DFT results

According to r2SCAN meta-GGA, SrMg5 (P6/mmm) has a D_calc of 2.08 g/cc, an energy relative to competing phases of 19 meV atom⁻¹, a crystal binding energy relative to isolated atoms of 1.78 eV per atom and a DOS at EF of 0.53 per eV per atom.

At the r2SCAN meta-GGA level, SnAs (P6₃/mmc, no. 194) shows a D_calc of 6.65 g/cc, a crystal binding energy relative to isolated atoms of 3.07 eV per atom and a DOS at EF of 0.24 per eV per atom.

At the r2SCAN+rVV10 level, Al₉O₁₂(NO₂)F₂ (P1, no. 1) shows a D_calc of 3.54 g/cc, an energy relative to competing phases of 50 meV atom⁻¹ and a crystal binding energy relative to isolated atoms of 6.15 eV per atom.

According to r2SCAN+rVV10, ordered MgTe₀.₅Se₀.₅ (P6₃/mmc, no. 194) has a D_calc of 4.58 g/cc, an energy relative to competing phases of 46 meV atom⁻¹ and a crystal binding energy relative to isolated atoms of 3.41 eV per atom.